Computed values

HfO₂(-111) (monoclinic, hydroxylated, 2.3 terminal OH nm⁻² + 2.3 bridging OH nm⁻²), surface Hf atom (bonded to 6 O, and to I of the adsorbate; 1.8 Å below the adsorbate-free surface's top heavy atom; one of 3 alike) beside reacted HfI4 (split into HfI3 (on Hf and O) and I (on Hf)), coverage 0.76 per nm² / r2SCAN ΔSCF on r2SCAN+rVV10 geometries (remark: its lab check passed, but had no case like this; other products may be lower; less sure for a transition metal in a compound) / hafnium 4f7/2 core-electron binding energy shift (ΔCEBE) from the same level in the substrate: 0.07 eV / initial-state component of the Hf 4f7/2 binding energy shift with respect to the substrate line: 0.15 eV / Hf 4f7/2 core-level shift from the substrate line (final-state part only): -0.08 eV